Calculated properties

According to r2SCAN+rVV10, Rb3LaO3 (space group C2/m) has a cell volume per atom of 24.8 Å3/atom.
According to r2SCAN, Hf9Ta7N24 (space group P2) has a K0 of 249 GPa.
At the r2SCAN level, monoclinic Mo₃ReSi₈ (space group C2/m) shows a heat of formation of -0.42 eV/atom.
According to HSE06, triclinic ordered Al₂PI₁.₆₂₅Br₁.₃₇₅ (space group P1) has a calculated band gap of 3.33 eV.